First-principles data

Mn3O2F4 (space group C2) was studied in r2SCAN+U, where its density of states at the Fermi energy equals 0.16 per eV per atom.